First-principles data

scalar-relativistic r2SCAN gives a single gas-phase pair of neutral Ga and Tl atoms (lowest state found, φ defined by V(r) = (Z_1Z_2e²/4πε_0r)φ(r)) (remark: not checked against measurements) a screening function (0.35 Å apart) of 0.0843, a screening function (0.4 Å apart) of 0.0662, a screening function (0.45 Å apart) of 0.0527, a screening function (0.5 Å apart) of 0.0419, a screening function (0.6 Å apart) of 0.0265 and a screening function (0.7 Å apart) of 0.0174.
r2SCAN meta-GGA predicts that an O atom (bonded to 2 In and 2 Zn; 2.65 Å from the defect) at an O vacancy holding one H (charge -1; as H on metal; the missing O was bonded to 1 In, 2 Ga and 1 Zn; nearest metals Ga at 2.0 Å, Zn at 2.0 Å, Ga at 2.2 Å, In at 2.4 Å and Zn at 3.3 Å) in amorphous InGaZnO4 (remark: such values missed their lab check; a learned potential made the glass; it may ionize in a larger cell; metals trap two of the electrons, and in HSE06 such forms are almost never as stable as charge +1) has a quadrupole coupling C_Q of ¹⁷O of -2.73 MHz and a field-gradient asymmetry η of 0.72.
r2SCAN meta-GGA gives an H atom (neighbours Zn at 1.63 Å (which has 3 O), Zn at 1.72 Å (3 O); nearest O at 2.85 and 2.87 Å) at an O vacancy holding two H (charge 0; as two H on metals; the missing O was bonded to 1 In, 1 Ga and 2 Zn; nearest metals Zn at 2.0 Å, Zn at 2.0 Å, Ga at 2.5 Å, In at 2.8 Å and Zn at 3.1 Å) in amorphous 2:1:2 indium-gallium-zinc oxide (remark: such values missed their lab check, which had only other elements; a learned potential made the glass; includes a lasting rearrangement of the glass) a quadrupole coupling C_Q of ²H of 0.058 MHz and a field-gradient asymmetry η of 0.58.
HSE06 on r2SCAN geometries predicts that an O atom (bonded to 2 Ga and 2 Zn at 1.87 to 2.15 Å) in amorphous 1:3:6 indium-gallium-zinc oxide (defect-free, melt-quenched sample 2) (remark: such values missed their lab check; a learned potential made the glass) has a quadrupole coupling C_Q of ¹⁷O of -2.65 MHz.
CCSD(T)//ωB97X-D3(BJ) predicts that the unimolecular decomposition of B2Cl4 to 2 BCl2 in the gas phase (parent molecule: diboron tetrachloride) (remark: not checked against measurements) has a bond dissociation energy at 0 K of 4.31 eV.
r2SCAN meta-GGA predicts that a Si dangling bond (backed by three N) near the interface of SiO2 on Si3N4 (model 2) (5.4 Å into the a-Si3N4 from interface 1) (remark: one site in one model; a metastable level in HSE06; the same calculation in HSE06 missed its lab check) has a transition level above valence band of amorphous Si3N4 (+1/0) of 1.04 eV.
r2SCAN meta-GGA predicts that S on O's site in bixbyite In2O3 in Ia-3 (charge +2, atom: O with 1 S at 1.68 Å and 2 In at 2.27 to 2.29 Å, 1.7 Å from the defect) has a Bader charge of O (ground state) of -1.18 e and a change in the Bader charge of O (from the perfect crystal) of 0.11 e.
r2SCAN meta-GGA gives layered hexagonal (held flat) AlN with Sc on 20.8% of the cation sites (stress-free, one quasi-random Al38Sc10N48 cell) (remark: not checked against measurements) an energy relative to the wurtzite phase of 144.9 meV per formula unit.
r2SCAN on HSE06 geometries gives a Co_Ga center in wurtzite gallium nitride (charge -1, spin 3/2, about C3v symmetry, nucleus: Ga with 4 N at 1.92 to 1.96 Å, 3.16 Å from the atom with the most spin, mean of 3 alike) (remark: the isotropic part lacks core polarization; in a test radical the isotropic part was over 25% off the all-electron value) an isotropic ⁶⁹Ga hyperfine coupling a of 1.29 MHz and an axial ⁶⁹Ga hyperfine coupling b (A∥ = a + 2b) of 0.44 MHz.
DD-RSH-CAM gives a Ru_B center in cubic boron phosphide (remark: less sure for a partly filled d or f shell) a transition level above valence band (+1/0) of 1.20 eV, a transition level below conduction band (+1/0) of 0.75 eV, a transition level above valence band (0/-1) of 1.66 eV and a transition level below conduction band (0/-1) of 0.29 eV.
r2SCAN on HSE06 geometries predicts that a C_O center in wurtzite zinc oxide (charge +1, spin 3/2, about C3v symmetry, nucleus: Zn with 4 O at 1.96 to 1.98 Å, 3.8 Å from the atom with the most spin, mean of 3 alike) (remark: this charge is never the stable one; the isotropic part lacks core polarization) has an isotropic ⁶⁷Zn hyperfine coupling a of -0.87 MHz and an axial ⁶⁷Zn hyperfine coupling b (A∥ = a + 2b) of 0.06 MHz.
rev-vdW-DF2 on r2SCAN+rVV10 geometries gives the reaction B-N + H2 → B-H + H-N of one molecule with one B-N bond in amorphous BN with sp² bonding (one typical bond, r = 1.46 Å, θ(B–N–B) = 119°/129° to it, nearest neighbors of attacked B: 3 N, of leaving N: 3 B) (remark: not checked against measurements; the glass is a bond-switching model) an energy of the molecule beside the bond before it reacts (relative to the free gas and the empty glass) of -0.18 eV.
rev-vdW-DF2//r2SCAN+rVV10 predicts that Si3H8 adsorbed on α-cristobalite SiO2(101) with 4.9 single silanols per nm² (coverage 0.61 per nm², intact) (remark: the same calculation in r2SCAN+rVV10 missed its lab check) has an adsorption energy (negative if bound) of -0.43 eV.
harmonic transition-state theory on optB88-vdW//rev-vdW-DF2 gives the reaction SiH3Cl* → SiH2Cl* + H* on Si-terminated CoSi2(111) precovered with 5.4 SiCl per nm² (slab cell with a surface area of 1.12 nm²) (remark: the same calculation in rev-vdW-DF2 missed its lab check on clean surfaces' barriers; any barrier to entering the layer is left out; DFT didn't follow the whole path) a log10 of the reaction probability per collision from the gas (300 °C, if the layer doesn't block it) of -5.7.
LAK predicts that V2AlC MAX phase in P63/mmc (remark: not checked against measurements) has a Fermi surface area summed over both spins of 26.5 Å⁻², a mean Fermi velocity of 4.08 ×10⁵ m/s and a density of states at the Fermi level of 0.605 states/(eV atom).
r2SCAN meta-GGA gives Cu at the (10-13)[1-210] symmetric tilt grain boundary in hcp Ru (substituting for Ru 2.3 Å from the boundary plane, one solute atom per 0.67 nm²) (remark: this method missed its lab check) a segregation energy from a substitutional site in bulk Ru (negative if bound) of -0.23 eV.
r2SCAN with semicore states predicts that an O atom (bonded to 3 In and 1 Zn at 1.91 to 2.25 Å) in amorphous 2:2:1 indium-gallium-zinc oxide (defect-free, melt-quenched sample 1) (remark: such values missed their lab check; a learned potential made the glass) has a quadrupole coupling C_Q of ¹⁷O of -2.76 MHz.
rev-vdW-DF2//r2SCAN+rVV10 predicts that the reaction O-[C3H9Si]* + Ru(EtCp)2 → O-Ru(EtCp)* + [C3H9Si]EtCp (Ru(EtCp)2 = bis(ethylcyclopentadienyl)ruthenium) at a full inhibitor layer of (dimethylamino)trimethylsilane (bound by SiMe3(NMe2) + H* → SiC3H9* + C2H7N; 2.5 per nm²) on a-HfO2 slab with 6.7 surface OH per nm² (in-plane cell area 1.19 nm²) (remark: not checked against measurements; from a constrained structure, not a true saddle; one patch of a glass that a learned potential made) has a transition-state energy (relative to the separated reactants) of 4.20 eV and an activation barrier (from the adsorbed state) of 4.97 eV.
r2SCAN meta-GGA gives Mg-substituted wurtzite ZnO (16.7% cation-site substitution) ((0001) film, in-plane biaxial strain -2%, a single quasi-random Zn40Mg8O48 configuration) (remark: not checked against measurements) a static permittivity perpendicular to c (at fixed strain) of 7.74 and a static permittivity along c (at fixed strain) of 8.46.
r2SCAN+rVV10//rev-vdW-DF2 gives rhombohedral B13N2 in #166 (remark: not checked against measurements; has imaginary modes; its phonons are doubtful) a harmonic enthalpy of formation at 298 K (from α-boron and N2 gas at 1 bar) of -0.235 eV/atom.
ωB97M-V//ωB97X-D3(BJ) gives the gas-phase ligand exchange Cu(iPr-amd) + AlCl3 → CuCl + Al(iPr-amd)Cl2 (iPr-amd: N,N'-diisopropylacetamidinate) (remark: not checked against measurements) a transition-state enthalpy at 298 K (relative to the separated reactants, singlet path, step 2 of 2) of -233.8 kJ/mol.
B2GP-PLYP-D3(BJ)//ωB97X-D3(BJ) predicts that gaseous Ru(CO)3 (name: tricarbonylruthenium) (remark: not checked against measurements) has a vertical ionization energy of 8.40 eV, an adiabatic ionization energy of 7.80 eV, a vertical electron affinity of 1.67 eV, an adiabatic electron affinity of 1.99 eV and an anion vertical detachment energy of 2.34 eV.
rev-vdW-DF2 gives CH2CCHC(CH2)OH adsorbed on Si-terminated PtSi(011) (axes b < a < c) a zero-point energy change on adsorption of 0.07 eV, a net Bader charge on the adsorbate of -1.15 e, a work function change on adsorption (one adsorbate per 1.58 nm²) of -0.39 eV and a highest harmonic wavenumber of the adsorbate of 3589 cm-1.
detailed balance with unit sticking on rev-vdW-DF2 gives SiH2F2 on the Ni/Si-terminated NiSi(010) surface (b < a < c setting) (remark: this method missed its lab check on binding energies) a log10 of the desorption rate constant in s⁻¹ (200 °C) of 8.4, a log10 of the desorption rate constant in s⁻¹ (300 °C) of 9.8 and a log10 of the desorption rate constant in s⁻¹ (400 °C) of 10.8.